First-principles data

## cubic Al in Fm-3m, cubic, cleavage along the (210) plane, fracture between adjacent planes of atoms initially 0.89 Å apart
r²SCAN results
traction (at a rigid opening of 1.4 Å): 8.22 GPa
traction (at a rigid opening of 1.9 Å): 5.52 GPa
traction (at a rigid opening of 2.6 Å): 2.88 GPa
traction (at a rigid opening of 3.6 Å): 1.00 GPa

## cubic ZnSe in F-43m, cubic, cleavage along the (110) plane, separated between two adjacent mixed Zn–Se layers, originally 2.00 Å apart
r²SCAN results
traction (at a rigid opening of 0.15 Å): 6.26 GPa
traction (at a rigid opening of 0.3 Å): 9.50 GPa
traction (at a rigid opening of 0.45 Å): 11.0 GPa
traction (at a rigid opening of 0.6 Å): 11.2 GPa
traction (at a rigid opening of 0.8 Å): 10.3 GPa
traction (at a rigid opening of 1.05 Å): 8.29 GPa

## SiC in P63mc, cleavage on the (10-10) plane, 4H polytype, cut between atomic planes 0.89 Å apart, with Si and C outermost on both sides
r²SCAN results
traction (at a rigid opening of 0.15 Å): 33.5 GPa
traction (at a rigid opening of 0.3 Å): 49.5 GPa
traction (at a rigid opening of 0.45 Å): 55.5 GPa
traction (at a rigid opening of 0.54 Å): 56.3 GPa
traction (at a rigid opening of 0.6 Å): 56.0 GPa
traction (at a rigid opening of 0.8 Å): 52.4 GPa

## Si in Fd-3m, cleavage through a sheet of Al on Si sites in the (111) plane, 1.95 Al per nm² or 1 per 4 primitive cells of the plane, neutral cell, cut between atomic planes 2.36 Å apart
r²SCAN results
traction (at a rigid opening of 2.2 Å): 2.61 GPa

## Ru in P63/mmc, cleavage on the (10-10) plane, cut between atomic planes 1.56 Å apart
r²SCAN results
remark: r2SCAN probably overstates the clean faces' magnetism
traction (at a rigid opening of 1.05 Å): 34.2 GPa
traction (at a rigid opening of 1.4 Å): 24.1 GPa
traction (at a rigid opening of 1.9 Å): 12.2 GPa
traction (at a rigid opening of 2.6 Å): 4.96 GPa
traction (at a rigid opening of 3.6 Å): 1.30 GPa

## Co in P63/mmc, cleavage through a sheet of Ru on Co sites in the (0001) plane, 4.78 Ru per nm² or 1 per 4 primitive cells of the plane, neutral cell, cut between atomic planes 1.98 Å apart
GGA-PBEsol results
traction (at a rigid opening of 2.2 Å): 6.07 GPa

## cubic Cu in Fm-3m, cubic, cleavage along the (310) plane, fracture between adjacent planes of atoms initially 0.56 Å apart
r²SCAN results
traction (at a rigid opening of 0.15 Å): 12.0 GPa
traction (at a rigid opening of 0.3 Å): 19.1 GPa
traction (at a rigid opening of 0.45 Å): 22.2 GPa
traction (at a rigid opening of 0.6 Å): 22.9 GPa
traction (at a rigid opening of 0.8 Å): 22.1 GPa
traction (at a rigid opening of 1.05 Å): 19.3 GPa

## Ga2O3 in C2/m, cleavage on the (-111) plane, β-gallia-type structure, axes b < c < a, β = 104°, cut between atomic planes 0.30 Å apart, with O outermost on both sides
r²SCAN results
traction (at a rigid opening of 1.4 Å): 13.2 GPa
traction (at a rigid opening of 1.9 Å): 6.47 GPa
traction (at a rigid opening of 2.6 Å): 2.39 GPa
traction (at a rigid opening of 3.6 Å): 0.67 GPa

## cubic Rh in Fm-3m, cubic, cleavage along a (111) plane doped with Mg at Rh sites, 4.0 Mg atoms/nm² (1 per 4 primitive surface cells), charge-neutral supercell, cleaved between atomic layers 2.19 Å apart
r²SCAN results
traction (at a rigid opening of 2.2 Å): 5.06 GPa

## tetragonal In in I4/mmm, tetragonal, cleavage along the (101) plane, body-centred tetragonal structure, cut between atomic planes 2.72 Å apart
r²SCAN results
remark: in r2SCAN the structure is unstable, or nearly so, even before it's strained
traction (at a rigid opening of 0.15 Å): 2.31 GPa
traction (at a rigid opening of 0.3 Å): 3.64 GPa
traction (at a rigid opening of 0.45 Å): 4.16 GPa
traction (at a rigid opening of 0.56 Å): 4.22 GPa
traction (at a rigid opening of 0.6 Å): 4.25 GPa
traction (at a rigid opening of 0.8 Å): 3.98 GPa

## cubic NiAl in Pm-3m, cubic, cleavage along the (111) plane, cleavage between adjacent Ni and Al planes spaced 0.83 Å apart
r²SCAN results
traction (at a rigid opening of 1.4 Å): 18.2 GPa
traction (at a rigid opening of 1.9 Å): 11.0 GPa
traction (at a rigid opening of 2.6 Å): 4.66 GPa
traction (at a rigid opening of 3.6 Å): 1.23 GPa

## cubic Ir in Fm-3m, cubic, cleavage along the (311) plane, fracture between adjacent planes of atoms initially 1.16 Å apart
r²SCAN results
traction (at a rigid opening of 1.05 Å): 33.1 GPa
traction (at a rigid opening of 1.4 Å): 25.7 GPa
traction (at a rigid opening of 1.9 Å): 15.0 GPa
traction (at a rigid opening of 2.6 Å): 6.01 GPa
traction (at a rigid opening of 3.6 Å): 1.41 GPa

## Nb in Im-3m, cleavage on the (100) plane, cut between atomic planes 1.65 Å apart
r²SCAN results
traction (at a rigid opening of 1.4 Å): 18.6 GPa
traction (at a rigid opening of 1.9 Å): 12.4 GPa
traction (at a rigid opening of 2.6 Å): 7.10 GPa
traction (at a rigid opening of 3.6 Å): 2.74 GPa

## rhombohedral LiNbO3 in R3c, rhombohedral, cleavage along the (11-20) plane, LiNbO3-type structure, a corrugated cut whose sides interlock by 0.73 Å, with O outermost on both sides
r²SCAN results
remark: this cut was chosen for its relaxed work, and a flat one may break fewer bonds
traction (at a rigid opening of 0.15 Å): 13.1 GPa
traction (at a rigid opening of 0.3 Å): 21.4 GPa
traction (at a rigid opening of 0.45 Å): 25.4 GPa
traction (at a rigid opening of 0.6 Å): 26.8 GPa
traction (at a rigid opening of 0.8 Å): 25.5 GPa
traction (at a rigid opening of 1.05 Å): 21.9 GPa

## cubic CoSi2 in Fm-3m, cubic, cleavage along the (100) plane, cubic fluorite, opposite faces terminated by Co and Si respectively, layer spacing 1.33 Å at the cleavage plane
r²SCAN results
remark: r2SCAN probably overstates the clean faces' magnetism
traction (at a rigid opening of 0.15 Å): 16.6 GPa
traction (at a rigid opening of 0.3 Å): 25.7 GPa
traction (at a rigid opening of 0.45 Å): 30.0 GPa
traction (at a rigid opening of 0.6 Å): 30.9 GPa
traction (at a rigid opening of 0.8 Å): 29.6 GPa
traction (at a rigid opening of 1.05 Å): 26.5 GPa

## ZrN in Fm-3m, cleavage on the (100) plane, cut between atomic planes 2.29 Å apart, with Zr and N outermost on both sides
r²SCAN results
traction (at a rigid opening of 0.15 Å): 19.7 GPa
traction (at a rigid opening of 0.3 Å): 27.8 GPa
traction (at a rigid opening of 0.45 Å): 29.4 GPa
traction (at a rigid opening of 0.6 Å): 27.7 GPa
traction (at a rigid opening of 0.8 Å): 23.3 GPa
traction (at a rigid opening of 1.05 Å): 17.0 GPa

## hexagonal Be in P63/mmc, hexagonal, cleavage along the (10-11) plane, fracture between adjacent planes of atoms initially 1.43 Å apart
r²SCAN results
traction (at a rigid opening of 1.4 Å): 8.61 GPa
traction (at a rigid opening of 1.9 Å): 2.75 GPa
traction (at a rigid opening of 2.6 Å): 1.18 GPa
traction (at a rigid opening of 3.6 Å): 0.45 GPa

## tetragonal MgF2 in P42/mnm, tetragonal, cleavage along the (100) plane, rutile phase, fluorine termination on both faces, cut through a 0.49 Å interlayer gap
r²SCAN results
traction (at a rigid opening of 1.05 Å): 11.2 GPa
traction (at a rigid opening of 1.4 Å): 7.32 GPa
traction (at a rigid opening of 1.9 Å): 3.69 GPa
traction (at a rigid opening of 2.6 Å): 1.37 GPa
traction (at a rigid opening of 3.6 Å): 0.34 GPa

## hexagonal ZrB2 in P6/mmm, hexagonal, cleavage along the (0001) plane, isostructural with AlB2, split between atomic planes initially 1.78 Å apart, exposing Zr on one face and B on the opposite face
r²SCAN results
remark: r2SCAN probably overstates the clean faces' magnetism
traction (at a rigid opening of 0.15 Å): 22.8 GPa
traction (at a rigid opening of 0.3 Å): 36.8 GPa
traction (at a rigid opening of 0.45 Å): 44.5 GPa
traction (at a rigid opening of 0.6 Å): 47.8 GPa
traction (at a rigid opening of 0.69 Å): 48.3 GPa
traction (at a rigid opening of 0.8 Å): 47.7 GPa

## monoclinic HfO2 in P21/c, monoclinic, cleavage along the (-111) plane, isostructural with baddeleyite, a < b < c, beta = 100 deg, cleavage plane between adjacent O layers 0.67 Å apart in the bulk
r²SCAN results
traction (at a rigid opening of 0.15 Å): 20.3 GPa
traction (at a rigid opening of 0.3 Å): 27.6 GPa
traction (at a rigid opening of 0.4 Å): 28.6 GPa
traction (at a rigid opening of 0.45 Å): 28.4 GPa
traction (at a rigid opening of 0.6 Å): 26.1 GPa
traction (at a rigid opening of 0.8 Å): 21.5 GPa

## cubic Al3Sc in Pm-3m, cubic, cleavage along the (110) plane, L12 structure, cut between atomic planes 1.44 Å apart, with Al and Sc outermost on one side and Al on the other
r²SCAN results
traction (at a rigid opening of 0.15 Å): 9.51 GPa
traction (at a rigid opening of 0.3 Å): 15.5 GPa
traction (at a rigid opening of 0.45 Å): 18.8 GPa
traction (at a rigid opening of 0.6 Å): 20.0 GPa
traction (at a rigid opening of 0.8 Å): 19.2 GPa
traction (at a rigid opening of 1.05 Å): 16.1 GPa

## cubic ZrC in Fm-3m, cubic, cleavage along the (100) plane, separated between two adjacent mixed Zr–C layers, originally 2.36 Å apart
r²SCAN results
traction (at a rigid opening of 1.05 Å): 18.2 GPa
traction (at a rigid opening of 1.4 Å): 11.8 GPa
traction (at a rigid opening of 1.9 Å): 5.83 GPa
traction (at a rigid opening of 2.6 Å): 2.11 GPa
traction (at a rigid opening of 3.6 Å): 0.52 GPa

## TaC in Fm-3m, cleavage on the (111) plane, cut between atomic planes 1.29 Å apart, with C outermost on one side and Ta on the other
r²SCAN results
traction (at a rigid opening of 1.05 Å): 59.4 GPa
traction (at a rigid opening of 1.4 Å): 40.3 GPa
traction (at a rigid opening of 1.9 Å): 18.6 GPa
traction (at a rigid opening of 2.6 Å): 6.02 GPa
traction (at a rigid opening of 3.6 Å): 1.30 GPa

## cubic TiC in Fm-3m, cubic, cleavage along the (111) plane, cleavage between adjacent C and Ti planes spaced 1.25 Å apart
r²SCAN results
remark: r2SCAN probably overstates the clean faces' magnetism
traction (at a rigid opening of 0.15 Å): 35.8 GPa
traction (at a rigid opening of 0.3 Å): 60.0 GPa
traction (at a rigid opening of 0.45 Å): 73.9 GPa
traction (at a rigid opening of 0.6 Å): 79.7 GPa
traction (at a rigid opening of 0.69 Å): 80.5 GPa
traction (at a rigid opening of 0.8 Å): 79.2 GPa

## Ge in Fd-3m, cleavage through a sheet of interstitial H in the (111) plane, 7.16 H per nm² or 1 per primitive cell of the plane, neutral cell, cut between atomic planes 2.46 Å apart
r²SCAN results
remark: the electronic state may change as the cut opens; the guests' form in the crystal is probably only metastable
traction (at a rigid opening of 2.2 Å): 0.36 GPa

## TiSi2 in Fddd, cleavage on the (001) plane, C54 structure, axes b < a < c, cut between atomic planes 2.13 Å apart, with Ti and Si outermost on both sides
r²SCAN results
traction (at a rigid opening of 1.05 Å): 19.7 GPa
traction (at a rigid opening of 1.4 Å): 10.5 GPa
traction (at a rigid opening of 1.9 Å): 4.22 GPa
traction (at a rigid opening of 2.6 Å): 1.56 GPa
traction (at a rigid opening of 3.6 Å): 0.45 GPa

## Pd2Al3 in P-3m1, cleavage on the (0001) plane, D513 structure, cut between atomic planes 1.50 Å apart, with Al outermost on both sides
r²SCAN results
traction (at a rigid opening of 0.15 Å): 11.2 GPa
traction (at a rigid opening of 0.3 Å): 17.6 GPa
traction (at a rigid opening of 0.45 Å): 20.6 GPa
traction (at a rigid opening of 0.6 Å): 21.4 GPa
traction (at a rigid opening of 0.8 Å): 20.4 GPa
traction (at a rigid opening of 1.05 Å): 17.7 GPa

## tetragonal WSi2 in I4/mmm, tetragonal, cleavage along the (101) plane, C11b phase, cleavage between adjacent Si layers, interlayer spacing 0.98 Å
r²SCAN results
traction (at a rigid opening of 0.15 Å): 22.2 GPa
traction (at a rigid opening of 0.3 Å): 35.0 GPa
traction (at a rigid opening of 0.45 Å): 40.6 GPa
traction (at a rigid opening of 0.55 Å): 41.6 GPa
traction (at a rigid opening of 0.6 Å): 41.4 GPa
traction (at a rigid opening of 0.8 Å): 37.1 GPa

## cubic NbC in Fm-3m, cubic, cleavage along the (211) plane, a cut that shares one atomic plane's atoms between the two sides, with C outermost on one side and Nb on the other
r²SCAN results
remark: r2SCAN probably overstates the clean faces' magnetism; this cut was chosen for its relaxed work, and a flat one may break fewer bonds
traction (at a rigid opening of 0.15 Å): 26.5 GPa
traction (at a rigid opening of 0.3 Å): 42.7 GPa
traction (at a rigid opening of 0.45 Å): 51.0 GPa
traction (at a rigid opening of 0.6 Å): 53.6 GPa
traction (at a rigid opening of 0.8 Å): 51.4 GPa
traction (at a rigid opening of 1.05 Å): 44.0 GPa

## cubic Pt in Fm-3m, cubic, cleavage along the (111) plane, fracture between adjacent planes of atoms initially 2.27 Å apart
r²SCAN results
remark: a lower, probably false magnetic state was set aside
traction (at a rigid opening of 0.15 Å): 16.6 GPa
traction (at a rigid opening of 0.3 Å): 24.5 GPa
traction (at a rigid opening of 0.45 Å): 26.7 GPa
traction (at a rigid opening of 0.6 Å): 25.6 GPa
traction (at a rigid opening of 0.8 Å): 22.0 GPa
traction (at a rigid opening of 1.05 Å): 16.7 GPa

## rhombohedral Bi in R-3m, rhombohedral, cleavage along the (01-12) plane, A7 structure, cleaved between atomic layers separated by 3.07 Å
r²SCAN results
traction (at a rigid opening of 0.15 Å): 3.73 GPa
traction (at a rigid opening of 0.3 Å): 5.69 GPa
traction (at a rigid opening of 0.45 Å): 6.50 GPa
traction (at a rigid opening of 0.55 Å): 6.62 GPa
traction (at a rigid opening of 0.6 Å): 6.59 GPa
traction (at a rigid opening of 0.8 Å): 6.09 GPa